With DFT-r2SCAN, we obtain for La₂BiH₃ in P3̄m1 a modulus of rigidity of 34 GPa and a Young modulus of 86 GPa.
Calculations on MnCoIrSi in F4̄3m (double counting: fixed, kelvin: 1200) with PBEsol+DMFT at 1200 K with a fixed double counting yield a smaller of the magnetic-ion shares of the valence and conduction band edge states in DMFT, taken as 0 when no gap exists or a wide band sets it of 0.0 %.
With r2SCAN+rVV10 with independent particles and HSE06's gap, we obtain for Ta2SeI6 in P-1 (gap: HSE06, wavelength: 589, thickness: 500) an ε_∞ (IPA) of 7.54.
Calculations on LiSn₂Te₃ in P3₁12 with DFT-r2SCAN yield a formation enthalpy of -0.5 eV/atom.